First-principles data

At the r²SCAN+rVV10 level, Ag(C₆H₆N₄)(PF₆) in P1̄ shows a single-crystal elastic constant C45 of -1.9 GPa, a single-crystal elastic constant C46 of -4.9 GPa and a single-crystal elastic constant C56 of 0.5 GPa.
At the r²SCAN+rVV10 level, ZnGe2F6 in C2/c (remark: elastically unstable) shows a single-crystal elastic constant C44 of 4.2 GPa, a single-crystal elastic constant C55 of 5.0 GPa, a single-crystal elastic constant C66 of -8.7 GPa, a single-crystal elastic constant C15 of -3.3 GPa, a single-crystal elastic constant C25 of -3.0 GPa and a single-crystal elastic constant C35 of 3.9 GPa.